Computed values

Within DFT (PBEsol), tetragonal ZnCs₂F₅ (P4/mmm) (remark: doubtful: the average over energy may be far from the value at the Fermi level itself, and can even change the other way) is found to have a density of electronic states g(E) within roughly 0.4 eV on either side of the Fermi level of 0.639 states/eV per atom.
Within DFT (r2SCAN), Sn_Zr in rhombohedral ZrHf₃O (R-3m) (substituted fraction x = 1/7) is found to have a density of electronic states g(E) within roughly 0.4 eV on either side of the Fermi level of 0.672 states/eV per atom.
Within DFT (PBEsol), a neutral Sn vacancy (5-fold site) in EuZn2Sn2 (P4/nmm) (30-atom cell) is found to have a density of electronic states g(E) within roughly 0.4 eV on either side of the Fermi level of 1.281 states/eV per atom, a degree of spin polarisation around E_F of 76.55 %, a total spin magnetic moment of the cell of 41.5 Bohr magnetons and a largest local magnetic moment (spin contribution) of 6.871 Bohr magnetons.
Neutral Bᵢ in hexagonal Ni₃SrSi₂ (P6₃/mmc) (36-atom simulation cell) was studied in mBEEF, where its density of electronic states g(E) within roughly 0.4 eV on either side of the Fermi level equals 0.451 states/eV per atom.
Within DFT (LDA), neutral V_Ru in cubic FeRu₂Nb (Fm-3m) (32-atom simulation cell) is found to have a density of electronic states g(E) within roughly 0.4 eV on either side of the Fermi level of 0.884 states/eV per atom, a degree of spin polarisation around E_F of -22.54 %, a total spin magnetic moment of the cell of 34.21 Bohr magnetons and a largest local magnetic moment (spin contribution) of 3.089 Bohr magnetons.
Within DFT (r2SCAN), neutral Nb_Al in tetragonal AlNbHf₂ (P4/mmm) (32-atom simulation cell) is found to have a density of electronic states g(E) within roughly 0.4 eV on either side of the Fermi level of 0.953 states/eV per atom.
La_Sr (16-fold site) in monoclinic Ag₁₁Sr₃ (C2/m) (substituted fraction x = 1/6) was studied in optPBE-vdW, where its density of electronic states g(E) within roughly 0.4 eV on either side of the Fermi level equals 0.364 states/eV per atom.
Within BEEF-vdW, In_Mg (next to 8 Mg) in tetragonal ScYMg₁₄ (P4/mmm) (In doping level: 3.57%) is found to have a density of electronic states g(E) within roughly 0.4 eV on either side of the Fermi level of 0.544 states/eV per atom.
Neutral Ni_Ti in orthorhombic NiTiSi (Pnma) (24-atom simulation cell) was studied in DFT (PBEsol), where its density of electronic states g(E) within roughly 0.4 eV on either side of the Fermi level equals 0.671 states/eV per atom.
monoclinic Rh₂SrAs₂ (P2₁/c) was studied in DFT (PBEsol), where its density of electronic states g(E) within roughly 0.4 eV on either side of the Fermi level equals 0.433 states/eV per atom.
rhombohedral Pd₄PtSe₈ (R-3m) was studied in DFT (LDA), where its density of electronic states g(E) within roughly 0.4 eV on either side of the Fermi level equals 0.447 states/eV per atom.
Neutral Nᵢ in tetragonal AlZr₄As (P4/mcc) (24-atom simulation cell) was studied in revTPSS, where its density of electronic states g(E) within roughly 0.4 eV on either side of the Fermi level equals 0.683 states/eV per atom.
Within DFT (PBEsol), cubic AlNi₇ (Fm-3m) is found to have a density of electronic states g(E) within roughly 0.4 eV on either side of the Fermi level of 1.288 states/eV per atom, a degree of spin polarisation around E_F of -36.66 % and a largest local magnetic moment (spin contribution) of 0.455 Bohr magnetons.
Within BEEF-vdW, a neutral Al vacancy (next to 10 Al and 4 Cr) in CrAl2 (Cmcm) (48-atom cell) is found to have a density of electronic states g(E) within roughly 0.4 eV on either side of the Fermi level of 0.482 states/eV per atom, a degree of spin polarisation around E_F of 0.35 %, a total spin magnetic moment of the cell of 0.120 Bohr magnetons and a largest local magnetic moment (spin contribution) of 2.181 Bohr magnetons.
Within DFT (r2SCAN), L12 Rh₃Zr is found to have a density of electronic states g(E) within roughly 0.4 eV on either side of the Fermi level of 0.860 states/eV per atom.
Within LDA (VWN), Na substituting for Y in AlB2-type YB2 (P6/mmm) (1 in 8) is found to have a density of electronic states g(E) within roughly 0.4 eV on either side of the Fermi level of 0.303 states/eV per atom.